First-principles data

Calculations on PbSnSSe (space group Cm) with HSE06 yield a calculated smallest direct gap of 0.460 eV.
With HSE06, we obtain for a (100) slab of CsCaBr3 (cesium calcium bromide) (space group #63) (6.4 Å thin film) a calculated smallest direct gap of 4.172 eV.
Calculations on a (101) slab of AgTlI2 (silver thallium iodide) (space group #140) (11.1 Å thin film) with HSE06 yield a calculated smallest direct gap of 2.965 eV.
Calculations on the (100) surface of ScIn2AlN4 (space group I-4) (9.6 Å film) with r2SCAN yield a calculated smallest direct gap of 0.370 eV.
Calculations on the (11-20) surface of Ca2AgAuAs2 (space group P-6m2) (4.4 Å film) with HSE12s yield a calculated smallest direct gap of 1.190 eV.
With HISS+SOC, we obtain for AgCsTeS3 (space group #14) a calculated smallest direct gap of 2.976 eV.
With HSE06, we obtain for the (100) surface of Hg2ZnSTe2 (space group I-4m2) (4.3 Å film) a calculated smallest direct gap of 1.738 eV.
Calculations on a thin film exposing the (11-20) face of intermetallic RbNaTlBi (ca. 11 Å thick, in the ordered crystal's own setting, outermost Na sites occupied by Li) with HSE06 yield a calculated smallest direct gap of 1.222 eV.